amorphous Ga-Zn-O with Ga:Zn = 5:1, O atom (bonded to 2 Ga and 1 Zn; 3.69 Å from the defect) at an O vacancy holding two H (charge +2; as one H on metal and a hydroxyl; the missing O was bonded to 3 Ga; nearest metals Ga at 1.8 Å, Ga at 1.8 Å, Ga at 2.5 Å, Ga at 3.3 Å and Ga at 3.4 Å) by LAK on r2SCAN geometries (remark: such values missed their lab check; a learned potential made the glass) -> oxygen-17 quadrupolar coupling C_Q 4.87 MHz